{"formula": "cubic NiAu7", "sg": "Fm-3m, No. 225", "xc": "WC", "remark": "doubtful", "density of states within about 0.4 eV of the Fermi energy [states/eV per atom]": 0.517}
{"formula": "tetragonal Fe6CoPt", "sg": "I4/mmm, No. 139", "case": "Cu substitutional on Pt (CuPt), 1 in 4", "xc": "DFT-r2SCAN", "density of states within about 0.4 eV of the Fermi energy [states/eV per atom]": 0.433, "electron spin polarization in an energy window around E_F [%]": -40.21, "total magnetization of the cell [Bohr magnetons]": 74.82, "maximum local spin moment [Bohr magnetons]": 2.910}
{"formula": "rhombohedral Sn2In3AuS8", "sg": "R3m, No. 160", "case": "neutral S vacancy defect (VS) (next to 3 In and 1 Sn), 28-atom cell", "xc": "DFT-r2SCAN", "density of states within about 0.4 eV of the Fermi energy [states/eV per atom]": 0.093}
{"formula": "rhombohedral Co3Cu3Te8", "sg": "R-3m, No. 166", "case": "neutral Co vacancy defect (VCo), 28-atom cell", "xc": "DFT-r2SCAN", "density of states within about 0.4 eV of the Fermi energy [states/eV per atom]": 0.501}
{"formula": "tetragonal SrAu2ZnSn", "sg": "I-4m2, No. 119", "case": "neutral Sn on the Au site (SnAu), 25-atom cell", "xc": "DFT-r2SCAN", "density of states within about 0.4 eV of the Fermi energy [states/eV per atom]": 0.394}
{"formula": "trigonal In2Bi2Te5", "sg": "P-3m1, No. 164", "xc": "HSE06+D3(BJ)", "remark": "doubtful", "density of states within about 0.4 eV of the Fermi energy [states/eV per atom]": 0.309}
{"formula": "LaRhPdSi2", "sg": "I-4m2", "case": "neutral Rh-on-Si antisite, 25-atom cell", "xc": "DFT-r2SCAN", "density of states within about 0.4 eV of the Fermi energy [states/eV per atom]": 0.634}
{"formula": "ZrTiTa2N4", "sg": "Pmm2", "case": "Pb substituting for Ti, 1 in 4", "xc": "HSE12", "density of states within about 0.4 eV of the Fermi energy [states/eV per atom]": 0.217}
{"formula": "WP2", "sg": "C2/m", "case": "Ag substituting for W, 10% Ag", "xc": "optB88-vdW", "density of states within about 0.4 eV of the Fermi energy [states/eV per atom]": 0.376}
{"formula": "tetragonal BaCaIr2N2", "sg": "P-4m2, No. 115", "xc": "SCAN+rVV10", "density of states within about 0.4 eV of the Fermi energy [states/eV per atom]": 0.398}
{"formula": "hexagonal Ru3Rh", "sg": "P-6m2, No. 187", "xc": "rev-vdW-DF2", "density of states within about 0.4 eV of the Fermi energy [states/eV per atom]": 0.962}
{"formula": "tetragonal Cs2NaNbOF5", "sg": "I4mm, No. 107", "case": "Ta substitutional on Nb (TaNb), 1 in 4", "xc": "DFT-PBEsol", "density of states within about 0.4 eV of the Fermi energy [states/eV per atom]": 0.295}
{"formula": "Ti2Ta2Ru3Cu", "sg": "R3m", "case": "neutral Ta-on-Ru antisite (site 2 of 3), 32-atom cell", "xc": "r2SCAN+D3(BJ)-ATM", "density of states within about 0.4 eV of the Fermi energy [states/eV per atom]": 0.532}
{"formula": "tetragonal BaNiRuGe2", "sg": "I-4m2, No. 119", "case": "Mn substitutional on Ru (MnRu), 1 in 5", "xc": "optB88-vdW", "density of states within about 0.4 eV of the Fermi energy [states/eV per atom]": 0.471}
{"formula": "rhombohedral CoPdNi2Te6", "sg": "R3, No. 146", "xc": "DFT (LDA)", "density of states within about 0.4 eV of the Fermi energy [states/eV per atom]": 0.620}
{"formula": "monoclinic Zr3TaWC5", "sg": "Cm, No. 8", "xc": "DFT-r2SCAN", "density of states within about 0.4 eV of the Fermi energy [states/eV per atom]": 0.250}
{"formula": "tetragonal V2MoSi", "sg": "P4_2/mmc, No. 131", "case": "neutral Si vacancy defect (Va_{Si}), 32-atom cell", "xc": "DFT-r2SCAN", "remark": "doubtful: the average over energy may be far from the value at the Fermi level itself, and can even change the other way", "density of states within about 0.4 eV of the Fermi energy [states/eV per atom]": 0.876}
{"formula": "tetragonal Sc5CSe4", "sg": "I4/m, No. 87", "case": "Cl substitutional on Se (ClSe), 1 in 12", "xc": "DFT-PBEsol", "density of states within about 0.4 eV of the Fermi energy [states/eV per atom]": 0.480}
{"formula": "Mo5RuAl2", "sg": "P-4m2", "case": "neutral C interstitial, 32-atom cell", "xc": "HISS", "density of states within about 0.4 eV of the Fermi energy [states/eV per atom]": 0.427}
{"formula": "rhombohedral Hf4VC5", "sg": "R-3m, No. 166", "case": "neutral C vacancy defect (Va_{C}) (site 1 of 3), 30-atom cell", "xc": "DFT-PBEsol", "density of states within about 0.4 eV of the Fermi energy [states/eV per atom]": 0.238}
{"formula": "YSi3", "sg": "I4/mmm", "case": "Sn substituting for Si (site 2 of 2), 1 in 24", "xc": "DFT-PBEsol", "density of states within about 0.4 eV of the Fermi energy [states/eV per atom]": 0.383}
{"formula": "monoclinic TiSn2PtSe8", "sg": "P2/m, No. 10", "xc": "rVV10", "density of states within about 0.4 eV of the Fermi energy [states/eV per atom]": 0.354}
{"formula": "Ti3Ta2NbRu6", "sg": "P4mm", "xc": "HISS", "density of states within about 0.4 eV of the Fermi energy [states/eV per atom]": 0.490}
{"formula": "hexagonal HfV6P4", "sg": "P-6m2, No. 187", "xc": "DFT-HSE06", "density of states within about 0.4 eV of the Fermi energy [states/eV per atom]": 0.562}